| crystal | space group | case | functional | remark | result |
|---|---|---|---|---|---|
| half-Heusler HfIrBi | - | - | LDA | - | volume per atom 21.1 Å³ per atom |
| rutile stannic oxide | P42/mnm, #136 | at 4.5 GPa | LDA | - | lowest zone-center optical phonon frequency (negative if imaginary) 71.41 cm-1 |
| Ti2CrN | P-3m1, #164 | - | PBEsol | - | total magnetic moment per atom 0.00 μ_B/atom |
| PdCo2InSb | P3m1, #156 | - | MS-PBEl | - | volume per atom 16.1 Å³ per atom |
| ZnCd3SeTe3 | Pmm2 | - | LDA | - | K_0 50 GPa |
| Pd3Hg | I4/mmm, #139 | - | PET-OMAD-S (machine-learned potential) | - | volume per atom 15.7 Å³ per atom |
| VAl | Cmcm, #63 | - | PBEsol | - | mean density of states in a window of roughly ±0.2 eV centred on E_F 0.665 states/eV per atom; mean Fermi velocity ⟨v_F⟩ 2.868 10⁵ m/s; direction-averaged Drude plasma frequency 3.504 eV; ρ_0λ averaged over transport directions 14.86 10⁻¹⁶ Ω m² |
| Rb2InLaS4 | P2/m, #10 | - | PBEsol | - | S-wave velocity of the polycrystalline material 2.235 km/s; Debye temperature (elastic) 246.2 K |
| Cd5S2Se2Te | I-4m2, #119 | - | LDA | doubtful: it includes the strain energy of another functional's geometry | formation energy per atom -0.53 eV atom⁻¹ |
| ordered BeS0.5Se0.5 | I-42d, #122 | at 10 GPa | PBEsol | - | calculated lowest direct band-gap energy E_dir 2.394 eV |
| Mg2Cd2Hg2TeS5 | C2 | - | r2SCAN | - | K_0 54 GPa |
| GaY2BP4 | Pm | - | PBEsol | - | K_0 83 GPa |
| MgTiIrAl | F-43m, #216 | +0.8% biaxial strain in the (001) plane | PBEsol on HSE06 bands with spin–orbit coupling | doubtful: the differences between the cells may be largely numerical noise or rounding | hole mobility at 300 K averaged over x, y and z 76.57 cm²/(V s); 300 K average hole mobility in the plane of the applied strain 75.53 cm²/(V s); hole mobility μ_h normal to the plane of strain at 300 K 78.63 cm²/(V s) |
| In3AlN2SbP | Cm, #8 | - | PET-OMAD-S (machine-learned potential) | - | lowest zone-center optical phonon frequency (negative if imaginary) 52.73 cm-1 |
| Ca2P | R-3m | - | rVV10 | - | mean density of states in a window of roughly ±0.4 eV centred on E_F 0.566 states/eV per atom; maximum zone-centre phonon frequency ω_max of the modelled cell 284.1 cm-1 |
| CaHfNbIr2 | I-4m2 | on the lattice of CaTiNbIr2 | PBEsol | - | mean density of states in a window of roughly ±0.2 eV centred on E_F 0.525 states/eV per atom; direction-averaged Drude plasma frequency 3.467 eV; ħω_p,ab 3.436 eV; bare c-axis plasma frequency ω_p,c 3.529 eV; ρ_0λ averaged over transport directions 17.41 10⁻¹⁶ Ω m²; product of resistivity and electron mean free path in the ab plane 18.19 10⁻¹⁶ Ω m² |